DFT results

crystal	system	theory	remark	BE(Ir 4f7/2) relative to the Fermi edge with single-line experimental calibration [eV]	Ir 4f7/2 binding energy shift relative to the substrate peak [eV]	Ir 4f7/2 core-level shift excluding final-state screening, relative to the same line of the substrate [eV]	screening component of the substrate-referenced iridium 4f7/2 binding-energy shift [eV]
bare Ir(111)	surface Ir atom (bonded to 9 Ir, and to S of the adsorbate; 0.1 Å above the adsorbate-free surface's top heavy atom) beside intact adsorbed EtSH, coverage 0.98 per nm²	r²SCAN ΔSCF on r²SCAN+rVV10 geometries	its lab check passed, but had no case like this	60.69	-0.12	-0.29	0.17